According to PET-OMat-S (machine-learned potential), HgCdSTe [R3m] has a bulk modulus of 38 GPa.

At the MACE-MPA-0+D3(BJ) (machine-learned potential) level, PbZrGeSiO₈ [I-4] shows a bulk modulus of 183 GPa.

At the MACE-MPA-0 (machine-learned potential) level, BaSrZr2O6 [Amm2] shows a bulk modulus of 136 GPa.

According to PET-OMat-S (machine-learned potential), Al₄Cu₂NiRu [Cmmm] has a bulk modulus of 150 GPa.

At the MACE-MPA-0 (machine-learned potential) level, SnZr₂GeO₈ [I-42m] shows a bulk modulus of 205 GPa.

At the MEAM (force field) level, NiCo₂Fe [P4/mmm] shows a bulk modulus of 224 GPa.

According to MACE-MPA-0 (machine-learned potential), NbYO₄ [P2/c] has a bulk modulus of 143 GPa.

According to DFT-PBEsol, Ga₃InAl₂Sb₆ [Cm] has a bulk modulus of 50 GPa.

According to PET-OMAD-S (machine-learned potential), PbSn₅C₂Ge₄ [C2] has a bulk modulus of 63 GPa.

At the PET-MAD-S 1.6 (machine-learned potential) level, InZrN₂ [P4/mmm] shows a bulk modulus of 207 GPa.

At the DFT (LDA) level, Al₂Ga₂InP₅ [Imm2] shows a bulk modulus of 86 GPa.

At the DFT-PBE level, ordered LiBr₀.₇₅Cl₀.₂₅ [Pm-3m] shows a bulk modulus of 28 GPa.

According to DFT-PBE, AlGa₂AsSb₂ [Imm2] has a bulk modulus of 50 GPa.

At the PET-OMat-S (machine-learned potential) level, FeNiAs4 [R-3m] shows a bulk modulus of 127 GPa.

At the MACE-MPA-0 (machine-learned potential) level, GaNi₂CeAs [I4mm] shows a bulk modulus of 98 GPa.

According to PET-OMat-S (machine-learned potential), Al₃Ga₂ScN₆ [C2/m] has a bulk modulus of 219 GPa.

According to MEAM (force field), NiCoFe₂ [I-4m2] has a bulk modulus of 197 GPa.

According to MACE-MPA-0 (machine-learned potential), Zr₃Mg₂O₈ [P6₃mc] has a bulk modulus of 126 GPa.

According to PET-MAD-S 1.6 (machine-learned potential), Al₇GaAs₄Sb₄ [Cm] has a bulk modulus of 59 GPa.

According to DFT-r2SCAN, byströmite (MgSb₂O₆) has a bulk modulus of 187 GPa.

At the EAM (force field) level, Ta3Mo [Fm-3m] shows a bulk modulus of 204 GPa.

According to DFT-PBE, Ca2PbF6 [P-3m1] has a bulk modulus of 72 GPa.

At the MACE-MPA-0 (machine-learned potential) level, SnCuAg₂ [Pmn2₁] shows a bulk modulus of 74 GPa.

According to PET-OMat-S (machine-learned potential), Al₂Sc₂GaInN₆ [Cm] has a bulk modulus of 151 GPa.